Computed values

| formula | space group | case | theory | remark | result |
|---|---|---|---|---|---|
| copper | Fm-3m, #225 | (100) cleavage with Al replacing Cu atoms at the fracture plane, 3.92 Al per nm² or 1 per 4 primitive cells of the plane, neutral cell, cut between atomic planes 1.79 Å apart | DFT (r2SCAN) | - | unrelaxed E_sep (opening δ = 0.25 Å) 0.266 J/m2; unrelaxed E_sep (opening δ = 0.45 Å) 0.679 J/m2; unrelaxed E_sep (opening δ = 0.56 Å) 0.934 J/m2; unrelaxed E_sep (opening δ = 0.65 Å) 1.143 J/m2; unrelaxed E_sep (opening δ = 0.9 Å) 1.690 J/m2; unrelaxed E_sep (opening δ = 1.4 Å) 2.501 J/m2 |
| germanium | Fd-3m, #227 | decohesion between adjacent (111) planes, cut between atomic planes 2.46 Å apart | DFT (r2SCAN) | - | unrelaxed E_sep (opening δ = 1.4 Å) 1.929 J/m2; unrelaxed E_sep (opening δ = 1.9 Å) 2.261 J/m2; unrelaxed E_sep (opening δ = 2.6 Å) 2.412 J/m2; unrelaxed E_sep (opening δ = 3.6 Å) 2.459 J/m2; unrelaxed cleavage energy at full separation 2.473 J/m2 |
| Zr | P63/mmc | cleavage on the (0001) plane, cut between atomic planes 2.58 Å apart | DFT (r2SCAN) | r2SCAN probably overstates the clean faces' magnetism | unrelaxed E_sep (opening δ = 0.15 Å) 0.046 J/m2; unrelaxed E_sep (opening δ = 0.3 Å) 0.175 J/m2; unrelaxed E_sep (opening δ = 0.45 Å) 0.365 J/m2; unrelaxed E_sep (opening δ = 0.6 Å) 0.597 J/m2; unrelaxed E_sep (opening δ = 0.8 Å) 0.945 J/m2; unrelaxed E_sep (opening δ = 0.95 Å) 1.220 J/m2 |
| lithium niobate | R3c, #161 | decohesion between adjacent (10-11) planes, LiNbO3-type structure, a corrugated cut whose sides interlock by 0.60 Å, with O outermost on both sides | DFT (r2SCAN) | may depend on the slab's thickness; this cut was chosen for its relaxed work, and a flat one may break fewer bonds | unrelaxed cleavage energy at full separation 4.660 J/m2 |
| molybdenum | Im-3m, #229 | (100) cleavage with Cu replacing Mo atoms at the fracture plane, 2.52 Cu per nm² or 1 per 4 primitive cells of the plane, neutral cell, cut between atomic planes 1.58 Å apart | DFT (r2SCAN) | r2SCAN probably overstates the clean faces' magnetism | unrelaxed cleavage energy at full separation 6.696 J/m2 |
| NiAl3 | Pnma | cleavage on the (001) plane, cementite-type structure, axes c < a < b, cut between atomic planes 1.10 Å apart, with Al outermost on both sides | DFT (r2SCAN) | - | unrelaxed E_sep (opening δ = 0.15 Å) 0.100 J/m2; unrelaxed E_sep (opening δ = 0.3 Å) 0.332 J/m2; unrelaxed E_sep (opening δ = 0.45 Å) 0.631 J/m2; unrelaxed E_sep (opening δ = 0.54 Å) 0.822 J/m2; unrelaxed E_sep (opening δ = 0.6 Å) 0.950 J/m2; unrelaxed E_sep (opening δ = 0.8 Å) 1.359 J/m2 |
| molybdenum disilicide | I4/mmm, #139 | (001) cleavage with Ni replacing Mo atoms at the fracture plane, C11b structure, 2.44 Ni per nm² or 1 per 4 primitive cells of the plane, neutral cell, cut between atomic planes 1.33 Å apart, with Si outermost on both sides | DFT (r2SCAN) | - | unrelaxed E_sep (opening δ = 0.25 Å) 0.372 J/m2; unrelaxed E_sep (opening δ = 0.45 Å) 0.956 J/m2; unrelaxed E_sep (opening δ = 0.54 Å) 1.243 J/m2; unrelaxed E_sep (opening δ = 0.65 Å) 1.592 J/m2; unrelaxed E_sep (opening δ = 0.9 Å) 2.326 J/m2; unrelaxed E_sep (opening δ = 1.4 Å) 3.366 J/m2 |